amorphous LaAlO3, reaction La-O + H2 → La-H + H-O of one molecule with one La-O bond, at one 2.79 Å bond picked for a low transition state, with the attacked La bonded to 6 O, and the leaving O to 4 La at angles of 87°, 127° and 130° to the bond by r²SCAN+rVV10 (remark: this method missed its lab check on reaction energies; a learned potential made the glass; other bonds change too; the search is unsure in glasses with a metal; the attacked bond doesn't fully break) -> ΔrE relative to the infinitely separated molecule and glass, negative if exoergic -0.02 eV
dissociation step *Zn(C2H5)2 → *Zn(C2H5) + *C2H5 on the (110) facet of W by RPBE//rev-vdW-DF2 (remark: this method puts whole depositions too far uphill) -> ΔE_rxn (species adsorbed separately) -0.86 eV
the reaction Al(CH3)ClF* → Al(CH3)F* + Cl* on Al-terminated D023-ZrAl3(110) by rev-vdW-DF2 (remark: this method puts whole depositions too far uphill) -> ΔE_rxn (species adsorbed separately) 0.03 eV
reaction H2* → 2 H* on Si-terminated PtSi(011) (axes b < a < c) precovered with 6.3 Cl per nm², cell cross-section 1.58 nm^2 by r²SCAN+rVV10//rev-vdW-DF2 (remark: not checked against measurements; the surface itself rearranges) -> ΔE_rxn (species adsorbed separately) -0.17 eV
the reaction Hf(N(CH3)2)2(NH2)(Cp)* + H* → Hf(N(CH3)2)(NH2)(Cp)* + HN(CH3)2* on Hf/N-terminated HfN(100) by r²SCAN+rVV10//rev-vdW-DF2 (remark: this method puts whole depositions too far uphill) -> ΔE_rxn (species adsorbed separately) 0.60 eV
amorphous-phase InGaZnO4, reaction Ga-O + NH3 → Ga-NH2 + H-O of one molecule with one Ga-O bond, at one 2 Å bond of the attacked GaO5 unit, selected for low transition-state energy, the leaving O bound to 2 Ga and 2 In at 93°, 100° and 121° from the bond by r²SCAN on r²SCAN+rVV10 geometries (remark: the same calculation in r2SCAN+rVV10 missed its lab check on reaction energies; a learned potential made the glass; other bonds change too; the search is unsure in glasses with a metal; the attacked bond doesn't fully break) -> ΔrE relative to the infinitely separated molecule and glass, negative if exoergic 0.47 eV
RuAl(110) with 1.0 Cl per nm² on its terrace, etch step *RuCl + *Cl → RuCl2(g) (the Ru is an adatom, and takes Cl from the terrace), 1.00 nm² cell by r²SCAN+rVV10 (remark: not checked against measurements; its electronic state is in doubt; r2SCAN+rVV10's magnetism here may be an artefact; the open-shell product is less sure) -> ΔE_rxn (to separated products) 4.82 eV, ΔE_des of the gaseous product 4.50 eV
the reaction O2* → 2 O* on Rh(211) precovered with 2.8 CH2CHCH2 per nm², 1.07 nm² cell by optB88-vdW//rev-vdW-DF2 (remark: not checked against measurements; the layer rearranges into a higher form than its reference, and a lower one may exist) -> ΔE_rxn (species adsorbed separately) -2.11 eV
Al–I bond scission in AlI* to give Al* and I* on Al-terminated NiAl(100) by RPBE//rev-vdW-DF2 (remark: this method puts whole depositions too far uphill) -> ΔE_rxn (species adsorbed separately) -0.17 eV
splitting of chemisorbed CH2CHCHCH into adsorbed CHCHCHCH and a hydrogen adatom on Al-terminated Ni2Al3(10-11) by RPBE//rev-vdW-DF2 (remark: not checked against measurements) -> ΔE_rxn (species adsorbed separately) 0.30 eV
H-Si(110) surface with each top Si atom singly terminated, etch step (*Si)(*SiH)2SiF + F(g) → (*SiH)2SiF2 + *Si• (F• breaking the Si-Si back bond), supercell cross-section 1.25 nm² by HSE06-D3(BJ)//r²SCAN+rVV10 (remark: not checked against measurements) -> reaction energy from separated reactants to product -3.47 eV
the reaction Si2H6* → 2 SiH3* on Ni/Si-terminated NiSi(111) precovered with 8.6 CO per nm², 1.16 nm² cell by r²SCAN+rVV10//rev-vdW-DF2 (remark: not checked against measurements; the surface itself rearranges; the layer rearranges into a higher form than its reference, and a lower one may exist) -> ΔE_rxn (species adsorbed separately) -0.53 eV
Ti(CH3CH(CH2)O)* → Ti* + CH3CH(CH2)O* on Ti5Si3(0001) (mixed Si/Ti termination) by rev-vdW-DF2 (remark: this method puts whole depositions too far uphill; the program warned about an electronic state) -> ΔE_rxn (species adsorbed separately) 0.41 eV
otherwise H-terminated diamond(001)-(2×1) surface, reaction SiH3* → SiH2* + H* (decomposition of an adsorbed fragment; the group's H moves to a surface C atom that is bonded to its site) at the two atoms of one dimer (C-SiH3 and bare C), periodic surface cell, 1.01 nm² by HSE06-D3(BJ)//r²SCAN+rVV10 (remark: not checked against measurements) -> E_rxn -0.65 eV
amorphous-phase Hf2Si2O5N2, reaction Si-N + HBr → Si-Br + H-N of one molecule with one Si-N bond, one site chosen for a low TS energy: bond length 1.78 Å, Si under attack bound to 2 O and 2 N, departing N bound to 1 Si and 3 Hf at 98°, 112° and 136° from the bond by r²SCAN+rVV10 (remark: this method missed its lab check on reaction energies; a learned potential made the glass; other bonds change too; the search is unsure in glasses with a metal) -> ΔrE relative to the infinitely separated molecule and glass, negative if exoergic 0.16 eV
AlCl2* + CuCl* -> AlCl3* + Cu* on Al/Cu-terminated η2 CuAl (001) (lattice parameters b < c < a) by r²SCAN+rVV10//rev-vdW-DF2 (remark: this method puts whole depositions too far uphill) -> ΔE_rxn (species adsorbed separately) 0.16 eV